Ta7W5 (space group Cmmm, orthorhombic), neutral Ta-on-W antisite (next to 8 Ta), 24-atom supercell, W-rich conditions by AM05 (remark: doubtful: it includes the strain energy of another functional's geometry) => defect formation energy 0.3 eV